Simulation summary

r²SCAN+U predicts that MnSiF6 (Pnn2) has a ρ_calc of 3.36 g/cc and an E_compound − E_competing phases of 26 meV/atom. r2SCAN predicts that NiO6Pr2Ti (P21/c, monoclinic) has a ρ_calc of 6.71 g/cc and an E_compound − E_competing phases of -32 meV/atom. r2SCAN gives As2O6Tl (P-31m, trigonal) a ρ_calc of 6.53 g/cc and a cohesive energy Ec of 4.00 eV per atom. r2SCAN predicts that NaCoO2 (sodium cobalt oxide) (Pna21, orthorhombic) has a ρ_calc of 3.59 g/cc, an E_compound − E_competing phases of 152 meV/atom and a cohesive energy Ec of 4.30 eV per atom. r2SCAN predicts that BiTi3 (Pm-3n, cubic) has a ρ_calc of 7.81 g/cc, a cohesive energy Ec of 4.27 eV per atom and a density of states at the Fermi level of 0.53 per eV per atom. r²SCAN+rVV10 predicts that AgLuTe2 (R-3m, rhombohedral) has a ρ_calc of 7.97 g/cc, an E_compound − E_competing phases of 61 meV/atom and a cohesive energy Ec of 4.11 eV per atom. Experimentally, AgLuTe2 (trigonal, CuScS2 type, P3m1) has a density of 8.06 g/cm³ (X-ray). r²SCAN+rVV10 gives As4Li2Mn5 (I-42m, tetragonal) a ρ_calc of 4.62 g/cc, an E_compound − E_competing phases of 11 meV/atom and a cohesive energy Ec of 3.54 eV per atom. r²SCAN+U predicts that F6FePd (R-3, rhombohedral) has a ρ_calc of 4.54 g/cc. r2SCAN predicts that CFe2Ga2Y2 (C2/m, monoclinic) has a ρ_calc of 6.21 g/cc, an E_compound − E_competing phases of 21 meV/atom, a cohesive energy Ec of 4.87 eV per atom and a density of states at the Fermi level of 0.56 per eV per atom. r²SCAN+rVV10 predicts that Br4SSnTl4 (Pm, monoclinic) has a ρ_calc of 7.16 g/cc, an E_compound − E_competing phases of 77 meV/atom and a cohesive energy Ec of 2.98 eV per atom. r2SCAN gives FeGa2Hf6 (P-62m, hexagonal) (no spin) a ρ_calc of 12.25 g/cc, a cohesive energy Ec of 5.71 eV per atom and a density of states at the Fermi level of 1.029 per eV per atom. r²SCAN+U gives Hg2Ni3F15 (P1) a ρ_calc of 5.81 g/cc and an E_compound − E_competing phases of 39 meV/atom. r²SCAN+rVV10 predicts that PdPt3Se4 (Cmmm, orthorhombic) has a ρ_calc of 9.77 g/cc, an E_compound − E_competing phases of 51 meV/atom and a cohesive energy Ec of 4.53 eV per atom. r2SCAN predicts that As4Cu3Mg2Y (P4/nmm, tetragonal) (no spin) has a ρ_calc of 6.03 g/cc, a cohesive energy Ec of 3.70 eV per atom and a density of states at the Fermi level of 0.134 per eV per atom. PBE gives Mn3O6Ti (R3, rhombohedral) a ρ_calc of 4.89 g/cc, an E_compound − E_competing phases of 33 meV/atom and a cohesive energy Ec of 5.58 eV per atom. PBE gives BeC4MgSi3 (P3m1, trigonal) a ρ_calc of 3.07 g/cc, an E_compound − E_competing phases of 106 meV/atom and a cohesive energy Ec of 5.67 eV per atom.